Calculated properties

Sb at an Ti site in a-Ti₄₇N₃₃O₂₀ (site-averaged) was studied in DFT (r2SCAN) (remark: not checked against measurements; a learned potential made the glass; some hops differ from the host atom's; only 1 site gave a value; sites were chosen for an easy hop of the host's atom), where its Q − Q_self for the vacancy hop, with Ti as the self-diffusing atom (barrier difference less binding) equals -1.43 eV.